Simulation summary

Formula	Space group	System	Functional	Result
trigonal AcCuTeO$_6$	P312	+2.4% shear deformation between [11-20] and [0001]	r2SCAN	lowest optical phonon frequency at Γ (imaginary shown as negative) 91.46 cm⁻¹
ε-Ti$_2$N	-	-	r2SCAN	ρλ along the c-axis 7.397 10⁻¹⁶ Ω m²
trigonal NaGaSe$_2$	P-3m1	-	PET-OMat-S (machine-learned potential)	single-crystal elastic constant C44 15.07 GPa; Poisson's ratio (Voigt–Reuss–Hill average) 0.322; longitudinal wave speed c$_L$ in a polycrystal 3.773 km/s; polycrystalline shear wave velocity 1.932 km/s; θ$_D$ from the mean sound velocity 228.4 K
tetragonal HfPt$_2$Ni	I4/mmm	-	PBEsol	electron-phonon resistivity at 300 K 13.5 micro-ohm cm
tetragonal V$_3$Mo$_2$Ru	P4/mmm	-	PET-OMAD-S (machine-learned potential)	Hill-averaged shear modulus G$_H$ 78.15 GPa; isotropic Young's modulus in the Voigt–Reuss–Hill (VRH) scheme 210.6 GPa; single-crystal elastic constant C11 375.4 GPa; single-crystal elastic constant C12 163.6 GPa; single-crystal elastic constant C13 148.7 GPa; single-crystal elastic constant C33 394.8 GPa
LiHfRhGe	F-43m	-	PBEsol	incompressibility 154 GPa
Cs4Cu3Ag	Pmm2	-1% biaxial strain in the (001) plane	r2SCAN	a-axis length 4.684 Å; b-axis lattice constant 5.373 Å; unit-cell edge length c 12.59 Å; volumetric mass density 4.349 g/cm3; mean NN distance 2.985 Å; minimum first-shell distance around Cs 3.413 Å
trigonal NaCu$_3$Se$_2$	P-3m1	-	PBEsol	average volume per atom 21.9 Å³/atom
tetragonal ordered Ta$_{0.5}$Nb$_{0.5}$Ni	P4/mmm	-	r2SCAN	computed energy gap 0.00 eV
monoclinic Be$_2$SnGeSb$_2$As$_2$	C2	-	HSE06	formation enthalpy -0.10 eV per atom
monoclinic In$_3$GaTeSe$_2$S	Cm	-	SevenNet-0+D3(BJ) (machine-learned potential)	Hill-averaged shear modulus G$_H$ 11.03 GPa; isotropic Young's modulus in the Voigt–Reuss–Hill (VRH) scheme 29.32 GPa; highest phonon frequency at q = 0 for the cell used in the calculation 263.9 cm⁻¹; mixing energy relative to In$_4$TeSe$_2$S and Ga$_4$TeSe$_2$S in the Cm structure 20.87 meV per atom; Poisson's ratio (Voigt–Reuss–Hill average) 0.330
monoclinic Sb$_4$S$_5$	P2$_1$	-	vdW-DF-C09	harmonic mean of the directional hole effective masses 1.591 m₀